bare (100) face of TiN, C atom (bonded to 2 C and O, and to Ti of the surface) of intact adsorbed acetylacetone (enol), coverage = 0.86/nm2 / r2SCAN ΔSCF on r2SCAN+rVV10 geometries (remark: its lab check passed, but had no case like this) / Fermi-referenced C 1s XPS binding energy calibrated to a single measured peak 285.32 eV
CH3N(CH2)CH2O adsorbed on Cu(111) / optB88-vdW//rev-vdW-DF2 (remark: the same calculation in rev-vdW-DF2 missed its lab check) / reaction energy of formation from gaseous CH₄, NH₃, H₂O and H₂ 3.48 eV
α-cristobalite SiO2(101) with 4.9 single silanols per nm², etch step (*O)3SiBr + HF(g) → (*O)2SiBrF + *OH (HF breaking the Si-O back bond), 1.63 nm² cell / HSE06-D3(BJ)//r2SCAN+rVV10 / theoretical E_g of the thin slab before reaction, surface states included 7.19 eV / slab HOMO energy vs. vacuum before the reaction step -8.63 eV / energy of the lowest unoccupied state of the initial slab, referenced to vacuum -1.44 eV / theoretical band gap of the thin slab with adsorbed products, including surface states 7.27 eV
β-Si₃N₄(0001) surface bearing 6.0 NH₂ and 6.0 NH per nm², with adsorbed CH₄, undissociated, 0.67 molecules/nm² / r2SCAN+rVV10 / net Bader charge of the adsorbate -0.01 e / adsorption-induced vacuum level shift 0.04 eV